Simulation summary

When an O atom (bonded to 1 In and 3 Zn; 3.45 Å from the defect) at an O vacancy holding one H (charge -1; as H on metal; the missing O was bonded to 2 In and 1 Ga; nearest metals Ga at 1.6 Å, In at 1.7 Å, In at 2.4 Å, Zn at 3.3 Å and Zn at 3.7 Å) in non-crystalline In–Ga–Zn oxide with [In]:[Ga]:[Zn] = 5:1:6 is calculated with LAK on r²SCAN geometries (remark: such values missed their lab check; a learned potential made the glass; it may ionize in a larger cell; metals trap two of the electrons, and in HSE06 such forms are almost never as stable as charge +1), the ¹⁷O NMR quadrupolar coupling parameter C_Q is -3.03 MHz.

We ran r²SCAN on HSE06 geometries on a complex of a calcium substitutional on gallium and a manganese substitutional on gallium in wurtzite gallium nitride (charge +1, spin 1, about Cs symmetry, nucleus: Ga with 4 N at 1.93 to 2.07 Å, 3.17 Å from the atom with the most spin) (remark: the isotropic part lacks core polarization; in a test radical the isotropic part was over 25% off the all-electron value) and found that its gallium-69 contact hyperfine constant is 26.6 MHz and its b(⁶⁹Ga) (axial hf term, A∥ = a + 2b) is 1.76 MHz.

When a complex of a boron substitutional on silicon and silicon on the nitrogen site in beta-silicon nitride (P6₃/m) (charge +1, spin 1/2, on the N site with 3 Si at a mean 1.73 Å, about C1 symmetry, nucleus: Si with 4 N at 1.71 to 1.86 Å, 2.83 Å from the atom with the most spin) is calculated with r²SCAN on HSE06 geometries, the ∫(ρ↑ − ρ↓) dV over the atom's Voronoi cell is 0.008 electrons.

We ran LAK on r²SCAN+rVV10 geometries on 2H-WSe2 (P63/mmc) with Si on 2.08% of the Se sites (6.7×10²⁰ cm⁻³) (bulk layered crystal, periodic array of neutral dopants, at the undoped r2SCAN+rVV10 lattice, no spin-orbit coupling) (remark: not checked against measurements) and found that its doping-induced shift of the lowest level of the split conduction band edge is -0.060 eV, its spectral weight (split conduction band edge, lowest level) is 30 %, its energy shift on doping of the second-lowest component of the split conduction band minimum is 0.039 eV and its spectral weight of the second-lowest level formed by splitting of the conduction band edge E_c is 60 %.

We ran GGA-PBEsol on Re5 cluster adsorbed on clean MgO(100) (most stable cluster geometry obtained, surface reaction not included) (remark: the same calculation in r2SCAN+rVV10 missed its lab check) and found that its cluster binding energy per atom vs. separated adatoms on the surface (positive = bound) is 3.88 eV, its adatom detachment energy (one atom, final state an isolated adatom) is 5.06 eV, its ΔE per atom relative to bulk metal is 3.67 eV, its per-atom atomization energy of the supported cluster, to free atoms and the bare surface is 5.12 eV and its fragmentation energy into adsorbed clusters of 3 and 2 atoms is 6.39 eV.

We ran r²SCAN ΔSCF on r²SCAN+rVV10 geometries on an F atom (bonded to C of the surface) of reacted ClF3 (split into ClF (with no bond to the surface), CH3F (with CH3 from the slab, with no bond to the surface) and F (on Si)) on fully CH₃-functionalized Si(111), one CH₃ per top-layer atom (surface coverage 0.87 nm⁻²) (remark: other products may be lower; less sure, as electrons probably drifted into a level that the hole pulls down) and found that its F 1s core-level binding energy (CLBE, from the surface's pre-adsorption vacuum level, aligned to one measured peak) is 691.47 eV.

We ran GGA-PBEsol on the band of the rock of CH3 bonded to C (mixed with the twist of CH2 bonded to C and Zn; 2 modes per cell) at the reacting site after the step Hf-O-H* + ZnEt2 → Hf-O-ZnEt* + C2H6 (earlier: HfCl4 binds at O-H and loses Cl as HCl, then H2O replaces the grafted group's Cl with OH, releasing HCl (three times)) on Q³ α-cristobalite SiO₂(101) surface (4.9 SiOH nm⁻²) (1.6 nm² surface cell) (remark: such values missed their lab check in r2SCAN+rVV10; another conformer than in r2SCAN+rVV10; the product may have lower forms) and found that its intensity-weighted harmonic frequency ΣI_iω_i/ΣI_i is 914 cm⁻¹.

We ran RPBE ΔSCF on r²SCAN+rVV10 geometries on a Co atom (in C5H5Co; bonded to 5 C, and to 4 W of the surface) of the adsorbed product of the step Co(C5H5)(CO)* → Co(C5H5)* + CO* (earlier: CoCp(CO)2 dissociates at its bond to CO) on bare W(110) slab (surface coverage 0.88 nm⁻²) (remark: its lab check passed, but had no case like this; its calibration, in a metal, may not carry over; the product may have lower forms; less sure for a transition metal in a compound) and found that its BE(Co 2p3/2) relative to the Fermi edge with single-line experimental calibration is 778.76 eV.

We ran r²SCAN on an extra Fe atom in fluorosilicate glass (SiOF) with 7% F (charge -1, Fermi level at mid-gap, mean over cells' lowest sites) (remark: not checked against measurements; the glass is a bond-switching model) and found that its E_sol (ref. bulk Fe) is 5.49 eV and its E_sol (ref. free Fe atom) is 0.87 eV.

When Si3Ge (P-4m2) with Tl on 4.17% of the Si sites (1.5×10²¹ cm⁻³) (ordered alloy, periodic array of neutral dopants, site beside 2 Si and 2 Ge, at the undoped r2SCAN lattice, site symmetry mm2, no spin-orbit coupling) is calculated with HSE06 on r²SCAN geometries (remark: this method missed its lab check; another form is close in energy, and other methods may prefer it), the optical effective mass along c of the undoped host in the rigid-band approximation at the same hole concentration is 0.374 m₀ and the rigid-band basal-plane (⊥ c) hole optical mass of the dopant-free host at the same carrier concentration is 0.375 m₀.

We ran HSE06 on r²SCAN geometries on an O atom (bonded to 2 In and 2 Zn; 2.68 Å from the defect) at an O vacancy (charge 0; the missing O was bonded to 2 In, 1 Ga and 1 Zn; nearest metals Ga at 2.2 Å, Zn at 2.2 Å, In at 2.3 Å, In at 2.6 Å and In at 3.0 Å) in amorphous In-Ga-Zn oxide (In:Ga:Zn = 2:1:1) (remark: such values missed their lab check; a learned potential made the glass; includes a lasting rearrangement of the glass) and found that its ¹⁷O NMR quadrupolar coupling parameter C_Q is 2.46 MHz.

When initially bare WO₃(001) (monoclinic phase) + 5.5 HCl/nm² adsorbed (1.08 nm² supercell) is calculated with r²SCAN+rVV10 (remark: from a provisional projection), the average ICOHP of the H-O bonds for added H coordinated to 1 O is -8.09 eV and the mean ICOBI per H–O bond, added H with 1 O neighbors is 0.64.

We ran r²SCAN on HSE06 geometries on a complex of a niobium substitutional on hafnium and an oxygen monovacancy in m-hafnium oxide (charge -2, spin 1/2, on the O site with 4 Hf at a mean 2.20 Å, about C1 symmetry, nucleus: Hf with 6 O at 2.10 to 2.22 Å, 3.09 Å from the atom with the most spin) and found that its ∫(ρ↑ − ρ↓) dV over the atom's Voronoi cell is 0.018 electrons.

When migration of the chlorine interstitial in cobalt monosilicide (P2₁3) (at the energy maximum along the 3D migration pathway, 2 Co and 3 Si around Cl, host Co pushed off regular sites) is calculated with r²SCAN, the energy quantum of the softest of the three localised chlorine vibrations with the host held fixed is 44 meV, the ħω_2 of Cl in the frozen host (ω_1 ≤ ω_2 ≤ ω_3) is 50 meV and the highest vibrational mode energy ħω of Cl (host atoms fixed) is 57 meV.

We ran r²SCAN-D4/SMD//B3LYP-D4 with 12 explicit outer waters on the solution-phase equilibrium NH₃ + [Sn(NH₃)(H₂O)₄]²⁺ ⇌ [Sn(NH₃)₂(H₂O)₂]²⁺ + 2 H₂O (solvent: water) (remark: the same calculation in ωB97M-V/SMD missed its lab check; the method's mean absolute error on like measurements is 2.9 log units) and found that its log10 of the stability constant at 25 °C is 3.3.

We ran DLPNO-CCSD(T)/CBS//B3LYP-D4 plus ωB97M-V/SMD solvation with no outer waters and a literature proton hydration energy on the aqueous equilibrium [Hg(C3H3O4)(OH)(H2O)2] ⇌ [Hg(C3H2O4)(OH)(H2O)]⁻ + H2O + H⁺ (ligand, in any protonation state: malonate) (remark: the same calculation in ωB97M-V/SMD missed its lab check; the method's mean absolute error on like measurements is 4.4 log units) and found that its dissociation constant (pKa, 25 °C) is 3.8.

We ran HSE on N on O's site near the interface of amorphous Al2O3 on amorphous InGa3Zn2O8 (0.2 Å into the amorphous InGa3Zn2O8 from interface 1, at a site bonded to 1 Al + 1 Ga + 1 Zn) (remark: one site in one model; this method missed its lab check) and found that its Fermi contact coupling of 14N at the atom carrying the most spin, charge state +2 is 29.1 MHz.

We ran a mean-field microkinetic model on r²SCAN+rVV10//rev-vdW-DF2 (worse than guessing on published processes) on the Rh(EtCp)(COD)/purge/O₂/purge recipe for thermal ALD of Rh on Rh(211) (doses: 10 Pa for 2 s then 100 Pa for 10 s, with 5 s purges, cod: 1,5-cyclooctadiene) (remark: this model missed its lab check; depends on steps whose barriers are unknown; every site acts as a step edge in the model; the precursor already loosens a ligand as it lands; the model has no sink for the precursor's carbon, so any that stays limits growth; crowding rests on a rough rule; saturation is unsure, as dense layers rebuild the surface; the slab's lower magnetic state isn't used; no growth of Rh, with solid Rh2O3 favoured; that may be false, as this functional puts deposition too far uphill) and found that its net number of Rh atoms deposited per unit area per cycle at 100 °C is 0.00 atoms/nm².

When a short-circuited metal-insulator-metal stack (metal: Pt(111), insulator: wurtzite Al₀.₆₇Sc₀.₃₃N(0001)) (8 cation planes thick, ordered alloy with zigzag chains of the rarer cation, fcc Pt strained to fit the film, abrupt single-domain model, with Mo in place of the metal of the electrode's first plane at its top interface, at the bottom electrode) is calculated with TASK on r²SCAN+rVV10 geometries (remark: the same calculation in r2SCAN+rVV10 missed its lab check; an electrode reconstructed; includes any change in the interface's bonding), the change in electron barrier height on polarisation reversal (pointing away from the electrode minus towards it) is -0.48 eV.

We ran LAK on r²SCAN geometries on an O atom (bonded to 3 Ga; 2.59 Å from the defect) at interstitial H (charge -1; as H on metal; nearest metals Ga at 1.6 Å, Ga at 2.6 Å, Ga at 2.7 Å, Ga at 2.8 Å and Zn at 2.9 Å) in amorphous Ga-Zn-O with Ga:Zn = 5:1 (remark: such values missed their lab check; a learned potential made the glass; usually not the lowest form at this charge) and found that its ¹⁷O NMR quadrupolar coupling parameter C_Q is 3.76 MHz.

When vanadium in an interstitial position in zinc blende Si₀.₅Ge₀.₅ (F-43m) (an ordered alloy, charge +1, spin 2, about Td symmetry, nucleus: Ge with 4 Si at 2.38 to 2.40 Å, 4.89 Å from the atom with the most spin, mean of 4 alike) is calculated with DD-PBE0 on HSE06 geometries (remark: the ground state is unsure; a mean over unlike nuclei or directions), the ∫(ρ↑ − ρ↓) dV over the atom's Voronoi cell is 0.017 electrons.

We ran r²SCAN+rVV10 on Ca,W-codoped polar orthorhombic HfO₂ (Pca2₁) with 6.25% Ca and 6.25% W on the cation sites (no applied stress, random alloy modelled by one Hf₂₈Ca₂W₂O₆₄ SQS, single-domain, axis convention: 1 the longest axis, 3 parallel to P on the fluorite-referenced branch) (remark: not checked against measurements) and found that its stiffness coefficient C11 is 366 GPa, its stiffness coefficient C22 is 390 GPa, its stiffness coefficient C33 is 380 GPa, its stiffness coefficient C23 is 127 GPa, its stiffness coefficient C13 is 108 GPa and its stiffness coefficient C12 is 140 GPa.

We ran PBEsol ΔSCF on r²SCAN+rVV10 geometries on a C atom (in a molecule with no bond to the surface; bonded to 2 H, C and S) of intact adsorbed HexSH on Ru(0001), with a full layer of H in fcc hollows (coverage 0.99 per nm²) (remark: its lab check passed, but had no case like this) and found that its BE(C 1s) relative to the Fermi edge with single-line experimental calibration is 285.06 eV.

When a phosphorus substitutional on selenium in ordered Mg₀.₅Zn₀.₅Se (P-4m2) (ordered phase of the alloy) is calculated with HSE (remark: a further charge may be stable; not checked against measurements), the q_min (lowest stable charge state) is -1 e.

We ran r²SCAN+rVV10 on the etch step (*Ge)3Ge(OH) + H2O(g) + H2O(g) → (*Ge)2Ge(OH)2 + *GeH + H2O(g) (H2O breaking the Ge-Ge back bond, with a second H2O as the proton's relay) on hydrogen-terminated germanium (111) with one Ge-H bond per top-layer atom (cell area 1.25 nm²) and found that its dipole change Δμ per cell along the outward surface normal (TS minus starting surface) is 0.18 e Å and its Δμ_⊥ per cell (outward positive, post-step minus pre-step surface, any gas product gone) is -0.05 e Å.

When Ge,Ce-codoped polar orthorhombic ZrO₂ (Pca2₁) with 3.12% Ge and 3.12% Ce on the cation sites (no applied stress, random alloy modelled by one Zr₃₀GeCeO₆₄ SQS, single-domain, axis convention: 1 the longest axis, 3 parallel to P on the fluorite-referenced branch) is calculated with r²SCAN (remark: not checked against measurements), the d33 is -2.0 pm/V, the d31 is -4.9 pm/V, the d32 is -2.9 pm/V, the d15 is -4.5 pm/V, the d24 is 10.8 pm/V and the d33,f of a substrate-clamped film along the c axis is -4.23 pm/V.

When Pb_Te point defect in suspended monolayer 2H-MoTe₂ is calculated with dielectric-dependent range-separated hybrid r²SCAN, the favored charge state with the Fermi energy at the gap centre is 0.00 e, the upper limit of the stable charge-state range is 1 e and the q_min (stable charge states) is -1 e.

When an ordered monolayer of the phosphonic acid C10H6F17O3P (R-PO(OH)2 → RPO3H* + H*, R = 1H,1H,2H,2H-perfluorodecyl, H* on a surface anion) on uncoated hexagonal La₂O₃ (0001) (surface density 3.74 molecules per nm², 2 in each cell) is calculated with rev-vdW-DF2 (remark: this kind of calculation missed its lab check; protons moved, so the layer isn't quite the equation's product; includes a rearrangement of the surface), the film thickness from the topmost atom of the uncoated substrate to the topmost atom of the monolayer, ignoring hydrogen is 16.1 Å.

We ran rev-vdW-DF2 on Al(CH₃)₃ on the Al/Ir-terminated (110) surface of IrAl at an initial CH₃ coverage of 7.8 nm⁻² (supercell area of 1.02 nm²) (remark: this method missed its lab check on clean surfaces; an adsorbed state may be short-lived) and found that its chemisorption or physisorption energy (negative if bound) is -0.49 eV.

We ran optB86b-vdW on r²SCAN geometries on gold in an interstitial position in tantalum diboride (P6/mmm) (remark: not checked against measurements; it pushes an atom of B off its site) and found that its dissolution energy of Au, referenced to bulk Au is 8.68 eV.

When the gas-phase ligand exchange CrO2Cl2 + SiH(CH3)3 → CrH(O)2Cl + SiCl(CH3)3 is calculated with PW6B95-D3(BJ)//ωB97X-D3(BJ) (remark: not checked against measurements; a species has a lower, rearranged form), the ΔH_rxn at 298 K is -24.1 kJ mol⁻¹.

We ran r²SCAN on tantalum in an interstitial position in α-alumina (most stable geometry for each charge state) (remark: the same atoms are lower as another defect; a doubtful state; the supercell may bias an open shell's anisotropy; not checked against measurements) and found that its gradient of formation energy against tensile biaxial strain, (001) plane, charge +4, p-type limit (E_F at VBM) is -224 meV/% and its strain sensitivity of the charged-state formation energy at the VBM, q = +4, uniaxial tensile stress along [100], signed per unit tensile strain is -79 meV/%.